Pt3Cu (No. 123) was studied in HSE, where its calculated band-gap energy equals 0.0 eV. A V_Si (q = 0) center (site 1 of 2) in SrCaIr2Si2 (No. 99) (24-atom supercell) was studied in r²SCAN, where its average DOS within approximately ±0.4 eV of the Fermi level equals 0.473 states/eV per atom. A Ge_In center in Ti2Pd2InSb (No. 43) (1 of 4 replaced) was studied in HSE (remark: doubtful: the k-mesh, or the interpolation on it, may be too coarse), where its calculated largest E_g near the Fermi energy equals 0.655 eV. Within HSE, a neutral Ag-on-Cu antisite in Au4AgCu2 (Pbam) (28-atom cell, from the pure elements) (remark: doubtful: it includes the strain energy of another functional's geometry) is found to have an energy of formation of 0.4 eV. The (010) facet of In5PAs4 (No. 44) (thickness t = 10.7 Å) was studied in GGA-PBEsol, where its calculated band-gap energy equals 0.7 eV. A V_Mg (q = 0) center (3-fold site) in RbMg4Sb3 (No. 166) (32-atom cell, chemical potentials of the pure elements) was studied in GGA-PBEsol, where its energy of formation equals 2.4 eV. Within N12, an Ir_Sn center in SnS2 (No. 141) (1 of 8 replaced) (remark: doubtful) is found to have a substitution energy E_sub of 0.2 eV. Within HSE, a Ti_i (q = 0) center in Ti6FeIn2 (No. 189) (27-atom supercell) is found to have an average DOS within approximately ±0.4 eV of the Fermi level of 0.703 states/eV per atom. Within rev-vdW-DF2, the (11-20) surface of TaNb2C2 (R-3m) (4.7 Å film) is found to have a calculated band-gap energy of 0.0 eV. Cr substituting for V in V2MoSi (P42/mmc) (1 in 16) was studied in SOGGA (remark: doubtful: the average over energy may be far from the value at the Fermi level itself, and can even change the other way), where its average DOS within approximately ±0.4 eV of the Fermi level equals 0.719 states/eV per atom. A V_Se (q = 0) center (site 8 of 10) in Ta2Nb2MoSe10 (No. 160) (45-atom cell, chemical potentials of the pure elements) was studied in vdW-DF (remark: doubtful: it includes the strain energy of another functional's geometry), where its energy of formation equals 2.3 eV. Within r²SCAN+D3(BJ)-ATM, the (010) facet of Sc3Cu (No. 62) (thickness t = 8.7 Å) is found to have a calculated band-gap energy of 0.0 eV. YbBr2 (Pnnm) was studied in GGA-PBEsol (remark: doubtful: two programs disagree under PBEsol; 4f levels left out), where its calculated band-gap energy equals 4.6 eV. Within rigid-ion Morse (force field), Zn4SiGe3O12 (No. 146) is found to have a bulk modulus B_0 of 237 GPa. Ca3ScAu4 (No. 123) was studied in r²SCAN (remark: doubtful: the k-mesh, or the interpolation on it, may be too coarse), where its lattice constant a equals 3.535 Å and its unit-cell parameter c equals 14.30 Å. Within r²SCAN, a Rh_Mg (q = 0) center (12-fold site) in Mg2ZrRh (No. 12) (32-atom cell, chemical potentials of the pure elements) is found to have an energy of formation of -0.4 eV.